Ba3VO5 (I4/mcm)
functional: PBEsol+U
remark: has imaginary modes; without LO-TO splitting
top zone-centre optical mode: 756 1/cm

LaSeCl (Pnma), absolute temperature 300 K
functional: r2SCAN+rVV10
lattice thermal conductivity κ_L of an individual 100 nm crystallite along the a axis: 2.0 W m-1 K-1
κ_L along b in a single 100 nm grain: 2.1 W m-1 K-1
single-grain lattice thermal conductivity κ_l (c axis, 100 nm grain): 1.8 W m-1 K-1